1. TaNb₅As₃P₃ (C2), substitutional selenium impurity at the phosphorus site (Se_P) (next to 6 Nb), 1/9 substitution: PBEsol energy of substitution 0.47 eV
2. TaW₂C₃ (P6̄m2), (112̄0) facet, 7.3 Å thick layer: r2SCAN (remark: doubtful: it includes the strain energy of another functional's geometry) surface energy σ 3.56 J/m2